Simulation summary

| formula | symmetry | case | functional | remark | result |
|---|---|---|---|---|---|
| BiCaLi(010) surface | #62 | 11.7-Å-thick slab | DFT-HSE06 | doubtful: it includes the strain energy of another functional's geometry | surface energy per unit area 0.68 J/m2 |
| Ti2Mn2Ir2GaSi | P-4m2 | Al substituting for Si, 1 in 4 | DFT-r2SCAN | - | N(E) within ~0.4 eV of E$_{F}$ 0.417 states/eV per atom; spin polarization near the Fermi level -52.92 %; total spin moment per cell 4.657 μB; largest single-site spin moment (m$_{max}$) 1.490 μB |
| In$_{2}$AgAsSe$_{2}$ | #119 | - | PET-OMAD-S (machine-learned potential) | without LO-TO splitting | top zone-centre optical mode 215 cm⁻¹ |
| Fe2Co2Al7 | C2/m | (010) surface, 11.1 Å film | DFT-r2SCAN | doubtful | work function 4.05 eV |
| V$_{3}$WTa$_{2}$C$_{6}$ | #12 | - | r²SCAN+SOC | - | N(E) within ~0.4 eV of E$_{F}$ 0.460 states/eV per atom |
| Na2PdNiO4 | P2/m | - | DFT-r2SCAN | - | formation enthalpy -1.25 eV per atom |
| Cs2AgCuBr6 | I4/mmm | (100) surface, 7.4 Å film | DFT-PBEsol | - | electron affinity (EA) 5.55 eV |
| Mn2Ga5 | P4/mbm | (100) surface, 8.7 Å film | DFT-r2SCAN | - | total magnetic moment per atom 0.89 μ_B/atom |